crystal & system & theory & remark & result \\
\hline
vacant O site near the boundary between non-crystalline Al2O3 and non-crystalline SiO2 & 6.1 Å into the amorphous SiO2 from interface 1, total charge 0, reaction: among the atoms of Si-Si + a free H atom, a step that forms Si-H & r2SCAN+rVV10 & one path at one site in one model; may include a change elsewhere in the stack; the start is hardly a minimum; not checked against measurements & reaction energy (final less initial state) -3.40 eV \\
reaction Rh(CH2CHCHCH2)(Cp)* → Rh(CH2CHCHCH)(Cp)* + H* on Rh(111) precovered with 10.2 O per nm² & A = 1.57 nm² & harmonic transition-state theory on optB88-vdW//rev-vdW-DF2 & the same calculation in rev-vdW-DF2 missed its lab check on clean surfaces' barriers; any barrier to entering the layer is left out; may be too fast, as any rise to the separated fragments isn't counted & log10 of the reaction probability per collision from the gas (300 °C, if the layer doesn't block it) -1.7 \\